DFT results

amorphous SiO2 with 4.1 OH per nm², reaction Ru(chd)(CO)3 → Ru(chd)(CO)2* + CO (Ru(chd)(CO)3 = tricarbonyl(1,3-cyclohexadiene)ruthenium) at a full inhibitor layer of butylphosphonic acid (bound by BuPO3H2 + OH* → PC4H10O3* + H2O; 3.4 per nm²), less one molecule per cell,, 1.45 nm² cell, gas at 10 Pa
functional: transition-state theory on optB88-vdW//r2SCAN+rVV10
remark: not checked against measurements; from a constrained structure, not a true saddle; one patch of a glass that a learned potential made; the slab has a lower form; with estimated vibrations
log10 of the net rate per site in s⁻¹, ignoring competing reactions (150 °C): -11.8
log10 of the net rate per site in s⁻¹, ignoring competing reactions (250 °C): -9.6
log10 of the net rate per site in s⁻¹, ignoring competing reactions (350 °C): -8.1

amorphous Si₃N₄ surface with 4.3 NH₂ nm⁻² and 4.3 NH nm⁻², reaction C5H9O2* + H2 → tBuCOOH + H* at a full inhibitor layer of pivalic acid (bound by tBuCOOH + NH2* → C5H9O2* + NH3; 3.4 per nm²), A = 1.16 nm², P = 10 Pa
functional: transition-state theory on rev-vdW-DF2//r2SCAN+rVV10
remark: r2SCAN+rVV10 missed its lab check on layers' densities and losses; a higher saddle may lie on the way; its edge-sharing tetrahedra may be unusually reactive; one patch of a glass that a learned potential made; the loss may only thin the layer; the slab has a lower form
log10 of the net rate per site in s⁻¹, ignoring competing reactions (150 °C): -20.2
log10 of the net rate per site in s⁻¹, ignoring competing reactions (250 °C): -16.0
log10 of the net rate per site in s⁻¹, ignoring competing reactions (350 °C): -13.1
log10 of the net rate per site in s⁻¹, ignoring competing reactions (450 °C): -11.1